Computed values

According to DD-RSH-CAM, a Bi_Mg center in normal spinel magnesium aluminium oxide (remark: the carriers may be the host's own; a charge may not be stable) has a max. stable charge state q of 3 e.

According to DD-RSH-CAM, an O_As center in Al3InAs4 [P-43m] (alloy with ordered site occupancies) (remark: this method missed its lab check) has a max. stable charge state q of 1 e and a minimum stable charge state of -1 e.